Calculated properties

| Formula | Symmetry | System | Functional | Remark | Result | expt. |
|---|---|---|---|---|---|---|
| Al₃Zn(110) slab | P4/mmm | 6.0-Å-thick slab | WC | - | density of states within about 0.2 eV of the Fermi level 0.509 states/eV per atom | - |
| As₄CdGeSiZn | I4̄ | - | DFT (LDA) | - | transverse speed of sound in a polycrystal 2.622 km/s; elastic Debye temperature 306.3 K | - |
| RhAsS | Pca21 | (010) surface, 11.5 Å film | TASK | - | ionization potential 4.9 eV | - |
| Bi₃Mo₄N₁₂Y | C2 | - | DSH | - | calculated band gap 1.7 eV | - |
| Ga₄SrY | I4̄m2 | lanthanum at the strontium position (La_Sr), 1 out of 5 | mBEEF | - | density of states within about 0.4 eV of the Fermi level 0.532 states/eV per atom | - |
| Cu₂GeS₃(010) slab | Imm2 | 11.0-Å-thick slab | DFT-r2SCAN | - | mean distance to the nearest neighbour 2.206 Å; distance between the film's outermost nuclei 9.375 Å; shortest distance between two atoms 2.185 Å | - |
| A15 AlMo₃ | Pm3̄n | zinc at the aluminum position (Zn_Al), 1 out of 8 | r²SCAN+D3(BJ) | - | substitution energy 1.0 eV | - |
| HfNbSn | I4/mmm | - | r²SCAN-L | doubtful: it includes the strain energy of another functional's geometry | formation energy -0.3 eV per atom | - |
| Ga₃PdSc₄(110) slab | P4/mmm | 4.7-Å-thick slab | HSE12 | - | density of states within about 0.2 eV of the Fermi level 0.798 states/eV per atom | - |
| Ge₂HoNi | Cmcm | - | HSEsol | - | net magnetic moment 1.0 μB per atom | - |
| CrH₆Sc₂ | Fm3̄m | - | DFT-PBEsol | - | formation energy -0.6 eV per atom | - |
| C₄Si₂TaTi₅ | P3̄m1 | tungsten at the titanium position (W_Ti) (site 1 of 3), 1 out of 20 | DFT-HSE06 | - | density of states within about 0.4 eV of the Fermi level 0.258 states/eV per atom | - |
| CuNb₂(101) slab | I4/mcm | 7.6-Å-thick slab | DFT-PBEsol | - | density of states within about 0.2 eV of the Fermi level 1.264 states/eV per atom | - |
| Al₃Nb₂ | Fdd2 | - | GAM | - | density of states within about 0.4 eV of the Fermi level 0.547 states/eV per atom | - |
| LiCN₄H₂O | P1̄ | free-standing 2D crystal, 2 layers thick | HSE12 | - | ionization potential 6.7 eV | - |
| MgAu14Al | P4/mmm | - | DFT-r2SCAN | - | density of states within about 0.4 eV of the Fermi level 0.304 states/eV per atom | - |
| Ge₃Se₂Sn₂Te₃(112̄0) slab | R3m | 4.2-Å-thick slab | SCAN | - | electron affinity 4.0 eV | - |
| Cl₆Rb₂Se | Fm3̄m | neutral chlorine on the selenium site (Cl_Se), 36-atom simulation cell | DFT-PBEsol | - | net spin moment of the cell 1 μB; largest spin moment on one atom 0.346 μB | - |
| CoGe₂Zr₃(100) slab | Pnma | 16.0-Å-thick slab | DFT-PBEsol | - | calculated band gap 0.0 eV | - |
| Cd₅Hg₆Se₄Te₈Zn | Fmm2 | - | DFT-r2SCAN | - | mean distance from Cd to its 4 nearest neighbours 2.758 Å | - |
| Pt₃Te₈(0001) slab | R3̄ | 10.8-Å-thick slab | DFT-HSE06 | - | work function 4.8 eV | - |
| MgLaRhSi2 | I-4m2 | (100) surface, 4.1 Å film | DFT-HSE06 | - | density of states within about 0.2 eV of the Fermi level 0.546 states/eV per atom | - |
| InGaP2 | R-3m | neutral P vacancy (next to 1 P), 32-atom cell, from the pure elements | DFT (LDA) | doubtful: it includes the strain energy of another functional's geometry | formation energy 1.4 eV | - |
| In₂O₄Sr | P2₁/m | - | DSH | - | calculated band gap 4.8 eV | In2O4Sr (tunnel structure, Pnma): band gap = 3.6 eV |
| Fe₂GaNi(100) slab | I4/mmm | 6.9-Å-thick slab | BEEF-vdW | - | work function 4.6 eV | - |
| CdSn4Se5 | I4/mmm | (110) surface, 11.8 Å film | DFT-PBEsol | - | surface energy 0.2 J/m² | - |
| NbWO5 | P4/nmm | - | DFT-r2SCAN | - | density 5.977 g/cm³ | - |
| S₄SnV(110) slab | Imma | 4.9-Å-thick slab | DFT-HSE06 | doubtful | ionization potential 6.3 eV | - |
| BaSn₂Zn(001) slab | Cmcm | 4.7-Å-thick slab | r²SCAN+SOC | - | work function 3.6 eV | - |
| N₂Ru(001) slab | Pnnm | 4.0-Å-thick slab | DFT-PBEsol | - | work function 3.8 eV | - |
| Rh₅V(010) slab | Cmmm | 5.6-Å-thick slab | DFT-HSE06 | - | calculated band gap 0.0 eV | - |
| CePd2Zn3 | P6/mmm | Ag substituting for Zn, 1 in 18 | DFT-r2SCAN | - | density of states within about 0.4 eV of the Fermi level 0.743 states/eV per atom; spin polarisation near the Fermi level 30.79 %; net spin moment of the cell 7.964 μB; largest spin moment on one atom 0.978 μB | - |